Co2HfSi2 (space group I4/mmm), +1.6% uniaxial strain along [001] by PET-OMAD-S (machine-learned potential) → lowest optical phonon at the zone centre (negative if imaginary) 140.1 cm⁻¹
Pb4SnTe5 (space group I4/mmm) by PET-MAD-S 1.6 (machine-learned potential) → lowest optical phonon at the zone centre (negative if imaginary) -44.82 cm⁻¹
GeSi3 (space group P-4m2), +1.2% biaxial strain in the (100) plane by DFT (PBEsol) → lowest optical phonon at the zone centre (negative if imaginary) 118.5 cm⁻¹
AuIn3 (space group Immm) by MACE-MPA-0 (machine-learned potential) → lowest optical phonon at the zone centre (negative if imaginary) 23.74 cm⁻¹
ordered Sn0.1Si0.4Ge0.5 (space group I-4m2) by DFT (PBEsol) → lowest optical phonon at the zone centre (negative if imaginary) 50.73 cm⁻¹
In2YAlN4 (space group Pm) by DFT (PBEsol) → lowest optical phonon at the zone centre (negative if imaginary) 83.23 cm⁻¹
KCd4P3 (space group R-3m), +3% (0001) biaxial strain by PET-OMAD-S (machine-learned potential) → lowest optical phonon at the zone centre (negative if imaginary) 33.33 cm⁻¹
HfSiO4 (hafnium(IV) silicate) (space group F-43m), -1.6% (001) biaxial strain by DFT (PBE) → lowest optical phonon at the zone centre (negative if imaginary) -35.46 cm⁻¹, mean electronic relative permittivity 2.234, long-wavelength refractive index (mean over directions) 1.495, birefringence (extraordinary less ordinary index) 0.020 [lab value: unstrained HfSiO4 (phase not stated): electronic permittivity = 3.8]